Computed values

compound; system; method; remark; ¹¹⁵In isotropic hyperfine coupling constant [MHz]; ¹¹⁵In hyperfine coupling tensor principal component (smallest in magnitude) [MHz]; intermediate-magnitude principal value of the ¹¹⁵In hyperfine tensor [MHz]; ¹¹⁵In HFCC (largest-magnitude principal component) [MHz]
amorphous InGaZnO4 of low density (4.75 g/cm³); "In atom (neighbours O at 2.09, 2.10, 2.11, 2.12 and 2.15 Å; nearest metal Zn at 2.97 Å; 4.78 Å from the defect) at an O vacancy (charge +1; the missing O was bonded to 1 In and 2 Zn; nearest metals In at 1.9 Å, Zn at 2.4 Å, Zn at 2.7 Å, Ga at 3.2 Å and Ga at 3.4 Å)"; HSE06 on r2SCAN geometries; "not checked against measurements; a learned potential made the glass; this method's Ga and In couplings were 30 to 70% too small in two measured radicals; the isotropic part lacks core polarization; this form is never the stable one in HSE06"; 149; 148; 148; 151